Calculated properties

With GGA-PBE, we obtain for cubic Hg4Te3S (P-43m, #215) an atomic volume of 34.1 Å³/atom.